crystal; space group; theory; average volume per atom [Å³ per atom]
Nb₃O₇F; Cmm2; hybrid DFT (HSE06); 12.3